Computed values

| Crystal | Space group | Method | Remark | Direct absorption edge (α = 1 μm⁻¹) [eV] | Computed optical absorption onset relative to Eg [eV] | Direct absorption edge (α = 10 μm⁻¹) [eV] | α at 589 nm (direct transitions only) [per μm] | Theoretical maximum power conversion efficiency of a 0.5 μm thick solar cell from direct absorption [%] |
|---|---|---|---|---|---|---|---|---|
| monoclinic Rb2SmTmO4 | P2/m | r2SCAN shifted to the HSE06 gap | 4f levels left out | 5.07 | 0.20 | 5.50 | 0.00 | 0.0 |